Calculated properties

Calculations on Ba2IrScO6 (I4/mmm) with r²SCAN yield a total magnetic moment per atom of 0.20 μ_B/atom.
With PBEsol, we obtain for Mn2SeTe (Pmmn) (+1% biaxial strain in the (001) plane) (remark: not the ground state) a total magnetic moment per atom of 2.12 μ_B/atom.
Calculations on MnSn2O2Cl2 (C2/m) (spins parallel) with HSE06 yield a total magnetic moment per atom of 0.71 μ_B/atom.
With PBEsol, we obtain for V5CuFe4 (P4/mmm) a total magnetic moment per atom of 0.10 μ_B/atom.
With HSE06, we obtain for Ni2Fe2Mn3 (Imm2) (at 20 GPa) (remark: doubtful: the run may have ended in a false, metastable or unconverged electronic or spin state) a total magnetic moment per atom of 2.02 μ_B/atom.
With LDA, we obtain for NiFe7 (Pmmm) (-2.25% biaxial strain in the (001) plane, other dimensions held) a total magnetic moment per atom of 2.09 μ_B/atom.
With EV93, we obtain for Rh3Mn2In (P4/mmm) (-0.8% uniaxial strain along [001]) a total magnetic moment per atom of 1.39 μ_B/atom.
Calculations on VTiHf2O8 (Pmm2) (at 4.5 GPa) with HSE06 yield a total magnetic moment per atom of 0.08 μ_B/atom.
With PBEsol+SOC, we obtain for Mn2C (Pnnm) (+1.6% uniaxial strain along [010]) a total magnetic moment per atom of 1.05 μ_B/atom.
Calculations on MnTi2Se3S3 (Cm) with HSE06 yield a total magnetic moment per atom of 0.33 μ_B/atom.
Calculations on CuSiO3 (R-3) with r²SCAN yield a total magnetic moment per atom of 0.20 μ_B/atom.
Calculations on PdCr2Te6 (P-31m) with HSE06 yield a total magnetic moment per atom of 0.57 μ_B/atom.
Calculations on B2 AlFe with WC yield a total magnetic moment per atom of 0.35 μ_B/atom.
Calculations on Co2RhInC (P4/mmm) (on the lattice of MgRhCo2C) with LDA yield a total magnetic moment per atom of 0.00 μ_B/atom.
With HSE06, we obtain for MnCrB4 (P6/mmm) a total magnetic moment per atom of 0.90 μ_B/atom.
Calculations on Fe10CoPd (C2/m) (-1% uniaxial strain along [010]) with r²SCAN+rVV10 yield a total magnetic moment per atom of 2.49 μ_B/atom.